Calculated properties

r2SCAN meta-GGA predicts that a Ga atom (bonded to 4 O; to 5 O without the defect; 2.41 Å from the defect) at interstitial H (charge -1; as a hydroxyl; nearest metals Zn at 2.4 Å, Ga at 2.4 Å, Zn at 2.5 Å, In at 2.7 Å and In at 2.8 Å) in amorphous InGaZnO4 (remark: such values missed their lab check; a learned potential made the glass; metals trap two of the electrons, and in HSE06 such forms are almost never as stable as charge +1) has a ⁷¹Ga quadrupolar coupling constant C_Q of -13.2 MHz and a quadrupole asymmetry parameter η of 0.61.
LAK on r2SCAN geometries predicts that a Ga atom (bonded to 5 O; to 4 O without the defect; 3.91 Å from the defect) at an O vacancy (charge 0; the missing O was bonded to 3 Ga; nearest metals Ga at 1.7 Å, Ga at 1.9 Å, Ga at 3.1 Å, Ga at 3.2 Å and Ga at 3.7 Å) in Ga2O3 (amorphous) (remark: such values missed their lab check; a learned potential made the glass; includes a lasting rearrangement of the glass) has a ⁷¹Ga quadrupolar coupling constant C_Q of 13.1 MHz.
HSE06 on r2SCAN geometries predicts that a Ga atom (bonded to 4 O at 1.81 to 1.87 Å) in amorphous indium gallium zinc oxide with an atomic ratio of In:Ga:Zn = 1:3:2 (no defects, quench #7) (remark: such values missed their lab check; a learned potential made the glass; the sign means little, as η is near 1) has a ⁷¹Ga quadrupolar coupling constant C_Q of -14.4 MHz.